{"compound": "alpha-quartz SiO2", "space_group": "P3221", "system": "Mg on Si's site next to interstitial F, charge -2, spin 1/2, about C1 symmetry, nucleus: Si with 4 O at 1.64 to 1.69 Å and 1 F at 1.77 Å, 1.67 Å from the atom with the most spin", "method": "HSE06 hybrid DFT", "remark": "the isotropic part lacks core polarization", "isotropic HFCC of ²⁹Si [MHz]": 35.9, "²⁹Si dipolar hyperfine coupling T (A∥ = a_iso + 2T) [MHz]": -0.97}
{"compound": "the reaction cyclo[CCHCHCHCHCH]* → cyclo[CCCHCHCHCH]* + H* on Si-terminated hexagonal MoSi2(10-11)", "method": "optB88-vdW//rev-vdW-DF2", "remark": "the same calculation in rev-vdW-DF2 missed its lab check", "reaction barrier measured from the adsorbed reactant [eV]": 1.02}
{"compound": "Ta(110) with 0.8×10¹⁴ F/cm² on its terrace", "system": "etch step *TaOF2 + *F → TaOF3(g) (the Ta is an adatom, and takes F from the terrace), simulation cell with a 1.23 nm² cross-section parallel to the surface", "method": "transition-state theory on r²SCAN+rVV10", "remark": "not checked against measurements; a higher saddle may lie on the way; its electronic state is in doubt; the products lie above the transition state", "log10(k [s⁻¹]) of the activated step at 25 °C": 0.8, "log10(k [s⁻¹]) of the activated step at 250 °C": 5.8, "log10(k [s⁻¹]) of the activated step at 600 °C": 8.5}
{"compound": "surface dissociation step AlI3* + * → AlI2* + I* on Al/Rh-terminated RhAl(110)", "method": "harmonic transition-state theory on RPBE//rev-vdW-DF2", "remark": "it probably has a faster way to split; no saddle, as the path falls straight to the products", "decadic logarithm of the forward rate coefficient in s⁻¹ at 200 °C": 13.0, "decadic logarithm of the forward rate coefficient in s⁻¹ at 300 °C": 13.1, "decadic logarithm of the forward rate coefficient in s⁻¹ at 400 °C": 13.1, "log10 of the reactive sticking coefficient at 300 °C": 0.0}
{"compound": "aminated monoclinic HfO2(001) with bridging NH2 at 3.8 per nm² and bridging OH at 3.8 per nm²", "system": "etch step *Hf + *OH + HCl(g) → *Hf-Cl + H2O(g) (HCl turning OH into H2O), simulation cell with a 1.06 nm² cross-section parallel to the surface", "method": "ωB97M-V//r²SCAN+rVV10", "remark": "not checked against measurements; other bonds change too; the surface is metastable, as it has a lower form", "reverse activation energy from the adsorbed products [eV]": 1.41, "overall barrier including desorption (largest rise from any state to a later one) [eV]": 2.28}
{"compound": "atomic S adsorbed on bare NiSi(010), in the setting Pnma, whose b is the shortest axis", "system": "coverage of 0.89 × 10¹⁴ cm⁻²", "method": "r²SCAN+rVV10", "remark": "the thin slab distorts; the surface is metastable, as it has a lower form; a bond of the surface opens", "slab deformation energy [eV]": 0.20, "ΔE_int of the deformed adsorbate and slab [eV]": -5.44, "nonlocal dispersion contribution to the adsorption energy [eV]": -0.19, "ΔZPE_ads [eV]": 0.05, "highest harmonic wavenumber of the adsorbate [cm^-1]": 469}
{"compound": "amorphous In-Ga-Zn oxide (In:Ga:Zn = 10:1:1)", "system": "In atom (neighbours O at 2.13, 2.16, 2.17, 2.17 and 2.64 Å; H at 1.80 Å; nearest metal In at 3.22 Å; 1.8 Å from the defect) at interstitial H (charge -1; as H on metal; nearest metals In at 1.8 Å, In at 1.8 Å, In at 3.2 Å, In at 3.3 Å and In at 3.5 Å)", "method": "HSE06 ΔSCF on r²SCAN geometries", "remark": "not checked against measurements; a learned potential made the glass; usually not the lowest form at this charge; includes a lasting rearrangement of the glass; without the cell's charged background, about 0.2 eV higher per unit of positive charge", "In 3d XPS binding energy shift vs. the mean over In atoms in the defect-free film [eV]": 0.00}
{"compound": "wurtzite GaN containing 16.7 at.% scandium relative to total cations", "system": "(0001) film, in-plane biaxial strain +2%, a single quasi-random Ga40Sc8N48 configuration", "method": "DFT (PBEsol)", "remark": "not checked against measurements", "a [Å]": 3.303, "unit-cell dimension along the c axis [Å]": 5.123}
{"compound": "gas-phase dissociative electron attachment e⁻ + ZrEtCl3 → ZrEtCl2⁻ (rearranged) + Cl", "method": "ωB97M-V//ωB97X-D3(BJ)", "remark": "not checked against measurements; a ground state's spin is unsure", "thermodynamic threshold (T = 0 K) [eV]": 4.06}
{"compound": "gas-phase ion-pair formation e⁻ + GaH2(NMe3) → GaH(NMe3)⁺ + H⁻ + e⁻", "method": "ωB97M-V//ωB97X-D3(BJ)", "remark": "not checked against measurements", "thermodynamic threshold (T = 0 K) [eV]": 7.89}
{"compound": "zinc blende Al0.75Sc0.25N with Zn on 2.08% of the cation sites and Si on 2.08% of the cation sites", "system": "stress-free, one quasi-random Al34Sc12SiZnN48 cell", "method": "r2SCAN meta-GGA", "remark": "not checked against measurements", "a [Å]": 4.496}
{"compound": "transformation of surface-bound Ti(NH2)Cl4 into surface-bound Ti(HCl)(NH)Cl3 on the nitrogen/titanium-terminated (100) face of TiN", "method": "r²SCAN+rVV10//rev-vdW-DF2", "remark": "this method puts whole depositions too far uphill", "energy change of the surface reaction, each species adsorbed on its own [eV]": 1.38}
{"compound": "hydrogen-covered 2×1 silicon (001) surface", "system": "band of the Ge-B stretch of BH2 bonded to two Ge (mixed with the skeletal bend at Ge bonded to B, Ge and two Si; the lower in wavenumber of 2 such; one mode per cell) at the reacting site after the step BH3(g) + H* → BH2* + H2(g) (at a surface Ge atom next to Ge), cell covering 2.4 square nanometres", "method": "r²SCAN+rVV10", "remark": "the product may have lower forms", "band position (harmonic approximation) [cm^-1]": 351, "harmonic frequency with H replaced by D [cm^-1]": 327}
{"compound": "anatase cell of 8 TiO2 units with 7 of its titanium atoms replaced by tin", "system": "single SQS, zero stress, space group P-42m, ideal anatase axes with a ≤ b", "method": "DFT (PBEsol)", "remark": "not checked against measurements", "lattice constant a [Å]": 3.971, "unit cell parameter b [Å]": 3.971, "length of lattice vector c [Å]": 10.252, "formula-unit volume [Å³]": 40.41}
{"compound": "2H-MoSe2 (P63/mmc) with Ta on 12.5% of the Mo sites (2.0×10²¹ cm⁻³)", "system": "bulk layered crystal, periodic array of neutral dopants, at the undoped r2SCAN+rVV10 lattice, no spin-orbit coupling", "method": "HSE06 on r²SCAN+rVV10 geometries", "remark": "not checked against measurements; the sampled k-points may miss some valleys", "depth of the Fermi level below the VBM (pristine host, same hole density, compensating jellium) [eV]": 0.482}
{"compound": "surface dissociation step AlClF2* + * → AlClF* + F* on Al/Co-terminated CoAl(110)", "method": "r²SCAN+rVV10//rev-vdW-DF2", "remark": "this method puts whole depositions too far uphill; the slab's lower magnetic state isn't used", "energy change of the surface reaction, each species adsorbed on its own [eV]": 0.54}